Q: What does DFT-r2SCAN give for the (100) surface of AuCuCs2I6 in #139 (film 4.0 angstroms in thickness)?
A: The surface formation energy is 0.13 J/m².

Q: What does PBEsol+DMFT give for a substitutional aluminum impurity at the zinc site (Al_Zn) in SnZnMnSe4 in #74 (substitution level 1/4)?
A: The highest long-lived on-site d-electron moment in the paramagnetic (PM) phase is 4.481 μB and the largest instantaneous d-shell magnetic moment is 4.525 μB.

Q: What does LAK give for the (10-10) surface of RhKSe2 in #164 (film 16.5 angstroms in thickness)?
A: The ionization potential is 3.38 eV.

Q: What does DFT-PBEsol give for the (11-20) surface of SrPdGa2 in R-3m (4.3 Å film)?
A: The vacuum work function is 3.64 eV.

Q: What does optB88-vdW give for the (11-20) surface of AuAlS2 in R-3m (12.3 Å film) (remark: doubtful: it includes the strain energy of another functional's geometry)?
A: The surface formation energy is 0.70 J/m².

Q: What does PBEsol+SOC give for Pt2Fe in #139?
A: The magnetization M is 1.15 μB per atom.

Q: What does MACE-MPA-0 (machine-learned potential) give for the (100) surface of Cu2Ag3Co in #12 (film 8.2 angstroms in thickness)?
A: The surface formation energy is 0.97 J/m².

Q: What does r2SCAN0 give for a substitutional germanium impurity at the tin site (Ge_Sn) in Sn2SrAs2 in #166 (substitution level 1/14)?
A: The theoretical widest band gap in the vicinity of the Fermi level is 0.970 eV and the theoretical HOMO-LUMO gap is 0.970 eV.

Task: estimate the DFT-HSE06 result for ZnPtC4N4 in #132.
Answer: theoretical widest band gap in the vicinity of the Fermi level 5.507 eV and theoretical HOMO-LUMO gap 5.507 eV

Q: What does DFT-PBEsol give for GaAl3Sb4 in P3m1?
A: The theoretical widest band gap in the vicinity of the Fermi level is 0.418 eV and the theoretical HOMO-LUMO gap is 0.418 eV.

Q: What does DFT-PBEsol give for the (110) surface of HgTb in #221 (film 10.4 angstroms in thickness)?
A: The average nearest-neighbour interatomic distance is 3.124 Å, the vertical distance between the film's topmost and bottommost nuclei is 7.807 Å and the min. internuclear distance is 3.112 Å.

Task: estimate the r2SCAN+D3(BJ)+SOC result for a substitutional gallium impurity at the boron site (Ga_B) (next to 1 As and 3 P) in Al3B3P4As2 in #8 (substitution level 1/6).
Answer: substitution energy -1.29 eV

Task: estimate the DFT (LDA) result for Na substituting for Sb in Cu3SbSe4 in I-42m (1 in 4) (remark: doubtful: it includes the strain energy of another functional's geometry).
Answer: substitution energy -0.21 eV

Q: What does DFT (LDA) give for Ge substituting for In (site 2 of 2) in In2Al3BAs6 in Cm (1 in 6) (remark: doubtful: it includes the strain energy of another functional's geometry)?
A: The substitution energy is 0.74 eV.

Q: What does DFT-HSE06 give for ScRbO2 in #122?
A: The formation enthalpy is -2.79 eV per atom.

Task: estimate the MS-PBEl result for a neutral nickel-on-bismuth antisite (Ni_Bi) in BiIn2Ni2 in #156 (relative to the pure elements, supercell of 30 atoms) (remark: doubtful: it includes the strain energy of another functional's geometry).
Answer: formation energy 0.01 eV